Within scalar-relativistic MP2, the isolated neutral V–Pd diatomic system (collision: head-on, energy: CM frame, electronic state: lowest found) (remark: not checked against measurements) is found to have a minimum interatomic separation R_min in a collision at 30 eV of 1.252 Å, a minimum interatomic separation R_min in a collision at 100 eV of 1.023 Å, a minimum interatomic separation R_min in a collision at 300 eV of 0.807 Å, a minimum interatomic separation R_min in a collision at 1000 eV of 0.598 Å and a minimum interatomic separation R_min in a collision at 3000 eV of 0.4143 Å.

(111)-oriented bixbyite-phase In2O3 with HCl adsorbed on its previously bare surface at an areal density of 5.1 nm⁻² (1.78 nm² surface cell) was studied in r2SCAN+rVV10 (remark: a rebuilt layer, which a real surface needn't reach), where its ⟨q_Bader⟩ before modification, surface In sites taking up 1 added Cl equals 1.90 e, its mean atoms-in-molecules (AIM) Bader charge after the modification for surface In having 1 added Cl in its coordination shell equals 1.93 e, its mean In–O back-bond length before modification, for back bonds that stay intact, surface In bonded to 1 of the added Cl equals 2.168 Å and its post-modification average In–O back-bond distance (unbroken bonds) at surface In sites with 1 added Cl equals 2.190 Å.